Simulation summary

r²SCAN+rVV10 gives PdPaI6 in C2/m a DOS-weighted average of E − E$_{VBM}$ over occupied I 5p states of -2.67 eV. r²SCAN+rVV10 predicts that cubic Ba$_{4}$GeAs$_{4}$ in P$\bar{4}$3n, No. 218 has a DOS-weighted average of E − E$_{VBM}$ over occupied As 4s states of -9.40 eV, a n(As 4p) per atom summed over filled states of 4.5 and a DOS-weighted average of E − E$_{VBM}$ over occupied As 4p states of -1.25 eV. r²SCAN+rVV10 gives orthorhombic Na$_{2}$CaSnAs$_{2}$ (sodium calcium tin arsenide) in Pmc2$_{1}$, No. 26 a DOS-weighted average of E − E$_{VBM}$ over occupied As 4p states of -2.08 eV. r²SCAN+rVV10 predicts that monoclinic KGe$_{5}$Br$_{11}$ in C2/m, No. 12 has a DOS-weighted average of E − E$_{VBM}$ over occupied Br 4p states of -2.35 eV. r²SCAN+U gives tetragonal KBaPuBr$_{6}$ (potassium barium plutonium bromide) in P4$_{2}$nm, No. 102 a DOS-weighted average of E − E$_{VBM}$ over occupied Pu 5f states of -0.52 eV, a n(Br 4p) per atom summed over filled states of 5.6 and a DOS-weighted average of E − E$_{VBM}$ over occupied Br 4p states of -1.79 eV. r²SCAN+rVV10 predicts that CsLaTe4 in P4/nbm has a DOS-weighted average of E − E$_{VBM}$ over occupied Te 5s states of -11.03 eV, a n(Te 5p) per atom summed over filled states of 4.4 and a DOS-weighted average of E − E$_{VBM}$ over occupied Te 5p states of -2.52 eV. r²SCAN+rVV10 predicts that Br2 H2 U1 in C2/m has a DOS-weighted average of E − E$_{VBM}$ over occupied Br 4p states of -3.20 eV. r²SCAN+rVV10 predicts that Rb2Ag2ZrSe4 in C222 has a DOS-weighted average of E − E$_{VBM}$ over occupied Se 4p states of -2.11 eV. r²SCAN+rVV10 predicts that triclinic BaSb$_{2}$Cl$_{12}$ in P1, No. 1 has a DOS-weighted average of E − E$_{VBM}$ over occupied Cl 3p states of -1.79 eV. r²SCAN+rVV10 predicts that RbKSiSe3 in C2/m has a DOS-weighted average of E − E$_{VBM}$ over occupied Se 4p states of -1.62 eV. r²SCAN+U predicts that monoclinic KLiNpBr$_{5}$ (potassium lithium neptunium bromide) in C2/c, No. 15 has a DOS-weighted average of E − E$_{VBM}$ over occupied Br 4p states of -2.39 eV. r²SCAN+rVV10 gives orthorhombic Ba$_{3}$GaSb$_{3}$ (barium gallium antimonide) in Pnma, No. 62 a DOS-weighted average of E − E$_{VBM}$ over occupied Sb 5s states of -8.52 eV, a n(Sb 5p) per atom summed over filled states of 4.4 and a DOS-weighted average of E − E$_{VBM}$ over occupied Sb 5p states of -1.52 eV.